DFT results

[HSE06] Si, germanium-vacancy complex, charge -1, spin 3/2, about C3v symmetry, nucleus: Si with 3 Si at 2.35 to 2.37 Å and 1 Ge at 2.44 Å, 4.37 Å from the atom with the most spin, mean of 3 alike (remark: the ground state is unsure): net spin on the atom (in its Voronoi cell) = 0.067 electrons, net s spin on the atom (in its PAW sphere) = 0.005 electrons, net p spin on the atom (in its PAW sphere) = 0.020 electrons, net d spin on the atom (in its PAW sphere) = 0.002 electrons